| crystal | case | functional | 1D u_rms(Cr) at 0 K (r2SCAN) [angstrom] | 1D u_rms(Cr) at 298 K (r2SCAN) [angstrom] |
|---|---|---|---|---|
| CrO4V-III | element: Cr | harmonic phonons (r2SCAN, with PBEsol+U's Born charges) | 0.0372 | 0.062 |